formula & symmetry & theory & result \\
\hline
ZrNi$_{2}$Si$_{2}$ & P4/nmm & DFT-r2SCAN & Zr 4d orbital occupancy per atom 3.2; normalized first moment of the occupied Zr 4d projected density of states about E$_{F}$ -2.71 eV; Ni 3d orbital occupancy per atom 8.9; normalized first moment of the occupied Ni 3d projected density of states about E$_{F}$ -2.82 eV; Si 3p orbital occupancy per atom 3.0; normalized first moment of the occupied Si 3p projected density of states about E$_{F}$ -4.31 eV \\
Li$_{4}$Au$_{5}$ & I4/mmm & DFT-r2SCAN & formation enthalpy -0.48 eV per atom \\
Ca$_{2}$InVO$_{6}$ & P2$_{1}$/c & DFT-HSE06 & theoretical min. direct gap 3.39 eV; theoretical band gap including spin-orbit coupling 3.31 eV \\
Ti2VGa3 & Immm & DFT-r2SCAN & compression modulus 120 GPa \\
Au6Zn2Al & C2/m & DFT-r2SCAN & absolute value of eQV_zz/h at the aluminum nucleus 4.44 MHz; highest zero-field quadrupole resonance frequency of the Al nuclei 1.28 MHz \\
Au$_{10}$Al$_{2}$Bi & Fmmm & DFT-r2SCAN & CIELAB lightness L* 87; a* value -1; b* 7; chroma C* 7 \\
germanium difluoride (GeF$_{2}$) & Pnma & r2SCAN+rVV10 & Ge-site V$_{zz}$ -19.4 ×10²¹ V/m²; EFG asymmetry parameter η at the Ge site 0.31; absolute value of eQV_zz/h at the germanium nucleus 91.8 MHz; highest zero-field quadrupole resonance frequency of the Ge nuclei 15.2 MHz \\
Pt$_{2}$SnSb & P$\bar{6}$m2 & DFT-r2SCAN & Sb 5s orbital occupancy per atom 1.7; normalized first moment of the occupied Sb 5s projected density of states about E$_{F}$ -9.86 eV; Sb 5p orbital occupancy per atom 3.2; normalized first moment of the occupied Sb 5p projected density of states about E$_{F}$ -4.23 eV \\